DFT (PBEsol) gives Mn2Y2O7 in Fd-3m, No. 227 (-1% isotropic strain within the (110) plane) a mass density of 5.618 g/cm³, a mean distance to the closest neighbouring atom of 1.956 Å, a shortest bond length from Mn to its first coordination sphere of 1.888 Å, a longest Mn–X distance (X = first-shell neighbor) of 1.912 Å and an out-of-plane strain ε_⊥ for the (110) orientation of 0.751 %.
DFT (PBE) predicts that fcc aluminum has a mass density of 2.733 g/cm³, a mean distance to the closest neighbouring atom of 2.851 Å, a cell parameter a of 4.033 Å and a ⟨d_NN⟩ (Al site, 12-fold coordination) of 2.851 Å. When it is measured, the density is 2.7 g/cm³ (fcc) and a = 4.05 Å (fcc, 298 K, X-ray diffraction).
DFT (PBE) predicts that MnCdTe2 in R3m, No. 160 (remark: not the ground state) has a mass density of 5.197 g/cm³, a mean distance to the closest neighbouring atom of 2.764 Å, a cell parameter a of 4.586 Å, a cell parameter along the c axis of 22.23 Å and a d_min(Cd–any atom) of 2.842 Å.
DFT (PBE) gives InP (indium phosphide) in Immm, No. 71 a mass density of 5.695 g/cm³, a mean distance to the closest neighbouring atom of 2.768 Å, a cell parameter a of 3.903 Å, a lattice parameter b of 3.926 Å, a cell parameter along the c axis of 5.548 Å and a ⟨d_NN⟩ (P site, 8-fold coordination) of 3.053 Å. Measurements on InP (F-43m) find a density of 4.79 g/cm³ (theoretical density).
DFT (PBEsol) gives Al4ScBN6 in P3m1, No. 156 a mass density of 3.314 g/cm³, a mean distance to the closest neighbouring atom of 1.824 Å, a cell parameter a of 3.093 Å, a cell parameter along the c axis of 14.99 Å and a ⟨d_NN⟩ (Sc site, 4-fold coordination) of 2.009 Å.
DFT-LDA gives rock-salt CaS in Fm-3m a mass density of 2.767 g/cm³, a mean distance to the closest neighbouring atom of 2.787 Å, a cell parameter a of 5.574 Å and a ⟨d_NN⟩ (S site, 6-fold coordination) of 2.787 Å. Experimentally, it has a density of 2.59 g/cm³ (oldhamite, cubic) and a = 5.69 Å (cubic).
DFT (PBE) gives Al2SbAs in P-4m2 a mass density of 3.897 g/cm³, a mean distance to the closest neighbouring atom of 2.558 Å, a cell parameter a of 4.226 Å, a cell parameter along the c axis of 5.980 Å and a ⟨d_NN⟩ (Al site, 4-fold coordination) of 2.590 Å.
DFT (PBEsol) gives K3ZnCl5 in I4/mcm a mass density of 2.453 g/cm³, a mean distance to the closest neighbouring atom of 2.662 Å, a cell parameter a of 8.398 Å, a cell parameter along the c axis of 13.82 Å and an avg. 1NN shell distance (K site) of 3.319 Å.